First-principles data

hybrid DFT (HSE06) predicts that Sr2Ag2Zn (#12) has a computed energy band gap of 0.00 eV.